crystal & space group & system & theory & remark & result \\
\hline
single Cu impurity atom in a bond-switched amorphous SiO$_{2}$ network at ordinary density & - & net charge -1, Fermi energy at midgap, cell average over ground-state sites & r²SCAN+rVV10 on r²SCAN geometries & not checked against measurements; the glass is a bond-switching model & incorporation energy with respect to bulk Cu 4.31 eV; formation energy with μ_Cu set to the energy of an isolated Cu atom 0.18 eV \\
an extra Mo atom in borosilicate glass with four B to 15 Si & - & charge +1, Fermi level at mid-gap, mean over cells' lowest sites & r2SCAN & not checked against measurements; the glass is a bond-switching model & incorporation energy with respect to bulk Mo 4.31 eV; formation energy with μ_Mo set to the energy of an isolated Mo atom -1.30 eV \\
amorphous phase of Si$_{4}$O$_{5}$N$_{2}$ & - & one N2 molecule, lowest-energy site in one cell, centered 2.74 Å from the nearest atom of the pristine glass, shortest contact N–O 2.71 Å & rev-vdW-DF2 on r²SCAN+rVV10 geometries & not checked against measurements; a learned potential made the glass & E(host + dissolved gas) − E(host) − E(free gas) 0.00 eV \\
interstitial indium impurity in amorphous hydrogenated silicon-rich nitride (SiN:H, 13% H) & - & net charge +3, Fermi energy at midgap, cell average over ground-state sites & r²SCAN+rVV10 on r²SCAN geometries & not checked against measurements; the glass is a bond-switching model & incorporation energy with respect to bulk In 4.36 eV; formation energy with μ_In set to the energy of an isolated In atom 1.72 eV \\
low-density a-SiO$_{2}$ & - & one Kr atom, lowest-energy site in one cell, centered 3.35 Å from the nearest atom of the pristine glass, shortest contact Kr–O 3.38 Å & r²SCAN+rVV10 & not checked against measurements; the glass is a bond-switching model & E(host + dissolved gas) − E(host) − E(free gas) -0.28 eV; zero-point vibrational energy (ZPVE) correction to the solution energy 0.01 eV \\
amorphous Si$_{28}$B$_{24}$N$_{54}$C$_{8}$H$_{10}$ cell representing SiBCN with 8 at.% H & - & one Ar atom, lowest-energy site in one cell, centered 3.02 Å from the nearest atom of the pristine glass, shortest contact Ar–H 3.02 Å & rev-vdW-DF2 on r²SCAN+rVV10 geometries & not checked against measurements; the glass is a bond-switching model & E(host + dissolved gas) − E(host) − E(free gas) -0.34 eV \\
Y interstitial in carbon-doped oxide (SiCOH) with CH3:Si = 2:3 & - & net charge +1, Fermi energy at midgap, cell average over ground-state sites & r2SCAN & not checked against measurements; the glass is a bond-switching model & incorporation energy with respect to bulk Y -0.67 eV; formation energy with μ_Y set to the energy of an isolated Y atom -4.78 eV \\
amorphous HfSiO4 & - & one Ar atom, at one cell's lowest site, centred 3.32 Å from the nearest atom of the undisturbed glass, closest contact Ar to O 3.37 Å & PBE0-D3(BJ) on r²SCAN+rVV10 geometries & not checked against measurements; a learned potential made the glass & E(host + dissolved gas) − E(host) − E(free gas) -0.28 eV \\
hexagonal MoP & P$\bar{6}$m2 & $\mathrm{Al_{P}}$, chemical potentials bounded by the elemental phases or spontaneous vacancy formation, competing compounds not considered & optB86b-vdW on r²SCAN geometries & not checked against measurements & defect formation energy of dissolved Al, Mo-rich chemical potentials, bulk Al reference 0.29 eV; defect formation energy of dissolved Al, P-rich chemical potentials, bulk Al reference 1.66 eV \\
amorphous phase of HfO$_{2}$ & - & one He atom, lowest-energy site in one cell, centered 2.13 Å from the nearest atom of the pristine glass, shortest contact He–O 2.24 Å & PBE0-D3(BJ) on r²SCAN+rVV10 geometries & not checked against measurements; a learned potential made the glass & E(host + dissolved gas) − E(host) − E(free gas) 0.58 eV \\
cubic AlNi & Pm$\bar{3}$m & sulfur trapped by the aluminum vacancy, S coordinated by 8 Ni and 6 Al, vacancy formation energy included, S referenced to S$_{2}$ gas and removed Al to elemental Al & r2SCAN & not checked against measurements & solution energy without ZPE correction 2.16 eV; heat of solution with zero-point correction 2.15 eV \\
cubic TiN & Fm$\bar{3}$m & $\mathrm{Zn_{i}}$ & RPBE on r²SCAN geometries & not checked against measurements & E$_{sol}$(Zn) vs. bulk Zn 8.94 eV \\
hexagonal VN & P$\bar{6}$m2 & $\mathrm{Al_{N}}$, chemical potentials bounded by the elemental phases or spontaneous vacancy formation, competing compounds not considered & optB86b-vdW on r²SCAN geometries & not checked against measurements; a structure wasn't relaxed in its final electronic state & defect formation energy of dissolved Al, V-rich chemical potentials, bulk Al reference 6.70 eV; defect formation energy of dissolved Al, N-rich chemical potentials, bulk Al reference 9.43 eV \\
Ti2AlN & P63/mmc & Si on N's site & r2SCAN & not checked against measurements & E$_{sol}$(Si) vs. bulk Si and N$_{2}$ 5.97 eV \\
tetragonal Al$_{3}$Ru$_{2}$ & I4/mmm & oxygen trapped by the ruthenium vacancy, O coordinated by 5 Al, vacancy formation energy included, O referenced to O$_{2}$ gas and removed Ru to elemental Ru & r2SCAN & not checked against measurements & solution energy without ZPE correction -1.19 eV; heat of solution with zero-point correction -1.17 eV \\
hydrogenated amorphous silicon (a-Si:H) containing 10% hydrogen (H$_{12}$Si$_{108}$ supercell) & - & one CO2 molecule, lowest-energy site in one cell, centered 2.36 Å from the nearest atom of the pristine glass, shortest contact O–H 2.32 Å & PBE0-D3(BJ) on r²SCAN+rVV10 geometries & not checked against measurements; a learned potential made the glass; for the intact gas, which may also react with the glass & E(host + dissolved gas) − E(host) − E(free gas) -0.26 eV \\